| formula | space group | system | functional | remark | result |
|---|---|---|---|---|---|
| ZnMgO2 | P3m1 | uniaxially strained by +2.4% along [0001] | DFT-PBE | - | εs 8.0 |
| Ni3CoFe4 | I4/mmm | - | DFT-PBEsol | - | E_f -0.02 eV atom⁻¹ |
| TaScLa2O7 | Cmmm | - | DFT-r2SCAN | - | calculated energy gap 3.13 eV |
| C | - | two-dimensional structure, uniaxially strained in-plane by +1%, normal to a shortest lattice vector | PET-MAD-S 1.6 (machine-learned potential) | without LO-TO splitting | maximum zone-center phonon frequency (no LO-TO splitting) 1371 cm-1 |